First-principles data

We ran LAK on TaTiN2 (tantalum titanium nitride) [P-6] and found that its electronic DOS in a window of about ±0.4 eV centered on the Fermi energy is 0.333 states/eV per atom. We ran PET-MAD-S 1.6 (machine-learned potential) on Hf3Nb3Al2C4 [P-3m1] (+1.5% uniaxial strain along [0001], other dimensions held) and found that its E_strain is 2.116 meV/atom and its longitudinal stress in uniaxial tension (+) or compression (−) is 3.280 GPa. When Pb4SSe2Te [Cm] (+1.5% (100) biaxial strain) is calculated with GFN1-xTB (tight binding), the volume per atom is 26.3 Å3/atom. We ran DFT-PBEsol on MoRh [R-3m] (+1% biaxial strain in the (0001) plane) and found that its volume per atom is 14.6 Å3/atom.